Simulation summary

Within DFT-LDA, CaF2-type CoSi2 (+2% biaxial strain parallel to (001)) is found to have a density of states within about 0.2 eV of the Fermi level of 0.339 states/eV per atom, a mean Fermi velocity of 7.479 10⁵ m/s, an energy relative to the unstrained cell of 7.828 meV/atom and a mean in-plane stress, positive in tension of 4.974 GPa. Within GGA-PBE, rhombohedral CoNi3Si4 (R3) (applied [0001]–[11-20] shear of +4.5%) is found to have a density of states within about 0.2 eV of the Fermi level of 0.315 states/eV per atom, an energy relative to the unstrained cell of 5.433 meV/atom and a shear stress of 3.268 GPa. Within GGA-PBEsol, PbHgTe2 (R-3m) is found to have a density of states within about 0.2 eV of the Fermi level of 0.355 states/eV per atom and a mean Fermi velocity of 7.054 10⁵ m/s. Within GGA-PBEsol, orthorhombic TaTi2VSi4 (Pmmm) (-1.2% biaxial strain parallel to (001)) is found to have a density of states within about 0.2 eV of the Fermi level of 0.556 states/eV per atom. hexagonal ordered Ta0.5Nb0.5N (P-6m2) (applied [1-100]–[0001] shear of +5.4%) was studied in vdW-DF-cx, where its density of states within about 0.2 eV of the Fermi level equals 0.203 states/eV per atom, its mean Fermi velocity equals 4.362 10⁵ m/s, its energy relative to the unstrained cell equals 20.88 meV/atom and its shear stress equals 11.59 GPa. Within revPBE+D3(BJ), cubic CsBiO3 (Pm-3m) (remark: doubtful) is found to have a density of states within about 0.2 eV of the Fermi level of 0.571 states/eV per atom. Within vdW-DF-cx, trigonal Ge2Mo3C3Sn2 (P3m1) is found to have a density of states within about 0.2 eV of the Fermi level of 0.521 states/eV per atom. Th2BiN2 (I4/mmm) (at 1 GPa) was studied in GGA-PBEsol, where its density of states within about 0.2 eV of the Fermi level equals 0.172 states/eV per atom. MgGeO2I2 (Pmm2) was studied in DFT-LDA, where its density of states within about 0.2 eV of the Fermi level equals 0.378 states/eV per atom. Within GGA-PBE, hexagonal Y2BiP3 (P-6m2) (remark: doubtful) is found to have a density of states within about 0.2 eV of the Fermi level of 0.154 states/eV per atom. tetragonal Ca2LaCP (P4mm) (4 GPa) was studied in TPSS, where its density of states within about 0.2 eV of the Fermi level equals 0.283 states/eV per atom. cubic Zr3VC4 (Pm-3m) (+2% (110) biaxial strain, out-of-plane dimension fixed) was studied in DFT-LDA, where its density of states within about 0.2 eV of the Fermi level equals 0.352 states/eV per atom, its energy relative to the unstrained cell equals 17.84 meV/atom and its mean in-plane stress, positive in tension equals 11.75 GPa. Within GGA-PBE, monoclinic Ta3NiSi4 (Pm) is found to have a density of states within about 0.2 eV of the Fermi level of 0.434 states/eV per atom. tetragonal IrCo2Ga3 (P4/mmm) (6 GPa) was studied in GGA-PBEsol, where its density of states within about 0.2 eV of the Fermi level equals 0.422 states/eV per atom, its spin polarisation near the Fermi level equals 20.51 % and its largest spin moment on one atom equals 0.289 μB. Within GGA-PBEsol, tetragonal Ca2Au2Pb (P4/mbm) (uniaxially strained by +2% along [110], zero transverse strain) is found to have a density of states within about 0.2 eV of the Fermi level of 0.422 states/eV per atom. A sheet of SnSeTe (on the lattice of MoSeTe) was studied in RPBE (remark: doubtful), where its density of states within about 0.2 eV of the Fermi level equals 0.552 states/eV per atom. hexagonal Au2Cu (P6_3/mmc) was studied in r2SCAN+D3(BJ), where its density of states within about 0.2 eV of the Fermi level equals 0.267 states/eV per atom. tetragonal Ta2Co (I4/mcm) was studied in AM05, where its density of states within about 0.2 eV of the Fermi level equals 0.832 states/eV per atom. AgF (Pm-3m) was studied in GGA-PBE (remark: doubtful), where its density of states within about 0.2 eV of the Fermi level equals 0.115 states/eV per atom. Within r²SCAN, hR6-CaSi2 is found to have a density of states within about 0.2 eV of the Fermi level of 0.147 states/eV per atom. monoclinic Ti2TaNb2N5 (C2/m) was studied in vdW-DF2, where its density of states within about 0.2 eV of the Fermi level equals 0.437 states/eV per atom. trigonal Cr3TaCN3 (P3m1) was studied in SCAN, where its density of states within about 0.2 eV of the Fermi level equals 0.381 states/eV per atom. trigonal Ir3Co7 (P3m1) (2.5 GPa) was studied in rev-vdW-DF2, where its density of states within about 0.2 eV of the Fermi level equals 1.068 states/eV per atom, its spin polarisation near the Fermi level equals -21.53 % and its largest spin moment on one atom equals 1.636 μB. rhombohedral Au4C3 (R-3m) (7.5 GPa) was studied in GGA-PBEsol, where its density of states within about 0.2 eV of the Fermi level equals 0.426 states/eV per atom.